Calculated properties

Within the study of doping limits (r2SCAN+rVV10, against HSE06's band edges), RbCuPdS5 (P21/m) is found to have an n-type pinning energy below the CBM of 0.74 eV and a Fermi-level limit for hole doping, measured upward from the top of the valence band of 0.01 eV.